Computed values

compound & space group & system & method & result \\
\hline
ordered CaSe₀.₅S₀.₅ & R-3m, rhombohedral & - & r²SCAN & calculated band gap 2.55 eV \\
VO(PO4) & P4/n & at 600 K & r2SCAN+rVV10 & cutoff frequency for 50% of the phonon heat transport 82 cm-1; cutoff frequency for 90% of the phonon heat transport 396 cm-1 \\